PBE0-D3(BJ)//ωB97X-D3(BJ) predicts that the gas-phase oxidative addition Ru(dmbd)(CO)2 + Si2H6 → Ru(SiH3)2(dmbd)(CO)2 (dmbd: 2,3-dimethylbutadiene) (remark: the same calculation in ωB97M-V missed its lab check on activation energies) has an activation enthalpy at 298 K (from separated reactants, singlet path) of -32.3 kJ/mol.
ωB97M-V//PBE0-D3(BJ) gives the gas-phase reaction SiMeCl3 + NH3 → SiMeCl2(NH2) + HCl (remark: not checked against measurements; the barrier from the reactants' complex may be much higher) an activation enthalpy at 298 K (one step, from separated reactants) of 55.6 kJ/mol, a Gibbs energy of activation at 298 K and 1 bar (one step, from separated reactants) of 98 kJ/mol, a Gibbs energy of activation at 500 K and 1 bar (one step, from separated reactants) of 129 kJ/mol and a Gibbs energy of activation at 700 K and 1 bar (one step, from separated reactants) of 159 kJ/mol.
r2SCAN-D4//PBE0-D3(BJ) predicts that the gas-phase reaction Hdmap → CH3CHCHN(CH3)CH3 + H2O (Hdmap: 1-dimethylamino-2-propanol) (remark: the same calculation in ωB97M-V missed its lab check on main-group barriers) has an activation enthalpy at 298 K (one step) of 257.1 kJ/mol.
ωB97M(2)//PBE0-D3(BJ) predicts that the gas-phase reaction BCl2(NHMe) → BHCl2 + HN=CH2 (remark: not checked against measurements) has an activation enthalpy at 298 K (one step) of 277.6 kJ/mol.